{"compound": "ScBi2AlO6", "space_group": "R3", "system": "+3% biaxial strain in the (0001) plane", "method": "PBE", "conduction-band effective mass [m0]": 0.53}
{"compound": "zinc-blende CdS", "system": "-1.5% equibiaxial strain in (110), other strain components zero", "method": "Stillinger-Weber (force field)", "elastic strain energy [meV atom⁻¹]": 5.394, "average of the two in-plane principal stresses (tension taken as positive) [GPa]": -2.382}
{"compound": "Na3Y3Se5S", "space_group": "Cm", "method": "r2SCAN", "remark": "without LO-TO splitting", "highest optical phonon frequency at Γ [1/cm]": 244}
{"compound": "NbWTe4", "system": "sheet, +1.5% biaxial strain in its plane", "method": "BLYP", "electron work function [eV]": 4.71}
{"compound": "cubic K3Sb", "system": "under 2 GPa pressure", "method": "PBE", "conduction-band effective mass [m0]": 0.14}
{"compound": "ordered Ca0.5Sr0.5SnO3", "space_group": "P4/mmm", "method": "PBEsol", "lattice parameter along the a axis [Å]": 4.039, "lattice parameter c [Å]": 8.076, "density ρ [g/cc]": 5.811, "avg. NN distance r_NN [Å]": 2.182, "closest interatomic contact involving tin [Å]": 2.005}
{"compound": "K4PCl", "space_group": "P-6m2", "method": "PBEsol", "conduction-band effective mass [m0]": 0.18}
{"compound": "ordered Hf0.5Zr0.5O2", "space_group": "P-4m2", "system": "+3% strain applied along the [001] axis", "method": "PET-OMAD-S (machine-learned potential)", "elastic strain energy [meV atom⁻¹]": 8.025, "uniaxial normal stress (compression negative) [GPa]": 7.403}
{"compound": "CaGa2Se4", "space_group": "I-4", "method": "PW91", "conduction-band effective mass [m0]": 0.25}
{"compound": "ordered In0.25Ga0.25Al0.5N", "space_group": "Cm", "system": "-1% equibiaxial strain in (001)", "method": "PBE", "harmonic average of the effective mass of holes over crystal directions [m0]": 0.528, "elastic strain energy [meV atom⁻¹]": 2.390, "average of the two in-plane principal stresses (tension taken as positive) [GPa]": -3.141}
{"compound": "HfMoN2", "space_group": "P-3m1", "method": "optB88-vdW", "density of states N(E) averaged over approximately E_F ± 0.2 eV [states/eV per atom]": 0.317}
{"compound": "MgHgW2O8", "space_group": "P2", "method": "optB88-vdW", "conduction-band effective mass [m0]": 1.70}